Simulation summary

Formula & Space group & System & Theory & Remark & Result & measured \\
\hline
monoclinic Al3PAsSb & Cm, No. 8 & - & GGA-PBEsol & - & theoretical band-gap energy 0.76 eV & - \\
rhombohedral MgCd2Zn3O6 & R3, No. 146 & - & PW91 & doubtful: it includes the strain energy of another functional's geometry & ΔHf -1.53 eV atom⁻¹ & - \\
HfSnO4 & Pmma & - & r²SCAN & doubtful: it includes the strain energy of another functional's geometry & ΔHf -2.47 eV atom⁻¹ & - \\
rhombohedral SnGeSeTe & R3m, No. 160 & (11-20)-oriented surface, 6.3 Å thick layer & GGA-PBE & - & theoretical band-gap energy 0.34 eV & - \\
Ag & - & (0001)-oriented slab, approximately 12 Å thick, with Au on the outermost Ag sites & BLYP & - & mean density of states in a window of roughly ±0.2 eV centred on EF 0.271 states/eV per atom & - \\
triclinic TaNbO5 & P1, No. 1 & Nb-site Sn, 1 out of 4 & GGA-PBE & - & ΔE_sub 5.85 eV & - \\
wurtzite GaSb & P63mc & (11-20) surface, 4.3 Å film & GGA-PBEsol & - & E_vac − E_VBM 5.11 eV & GaSb (F-43m): ionisation energy = 4.76 eV \\
chalcopyrite LiInTe2 & - & (110)-oriented surface, 4.6 Å thick layer & GGA-PBEsol & - & EA 3.91 eV & - \\